Calculated properties

initially bare Ge(100), with buckled dimers (p(2×2)), then modified (added F: 4.7 per nm²), recoil ejection of GeF from the surface, kick along the outward normal to the group GeF as a whole, which has 3 Ge-Ge bonds to the surface and whose Ge lies 1.64 Å below the highest atom, 1.28 nm² cell at 0 K, one trajectory after a recoil of 6.046 eV by r²SCAN molecular dynamics => magnetization integrated over the atomic spheres of the GeF at 15.45 fs 0.00 μB, magnetization integrated over the atomic spheres of the GeF at 32.18 fs 0.00 μB, magnetization integrated over the atomic spheres of the GeF at 51.3 fs 0.00 μB, magnetization integrated over the atomic spheres of the GeF at 74.18 fs 0.00 μB, magnetization integrated over the atomic spheres of the GeF at 100.33 fs 0.00 μB, magnetization integrated over the atomic spheres of the GeF at 129.75 fs 0.00 μB